formula, space group, system, theory, ionization energy [eV]
Zr2Sb2S7, Imm2, "(010) surface, ending in S over Sb and 2 S, from the bulk band edges", hybrid DFT (HSE06), 6.43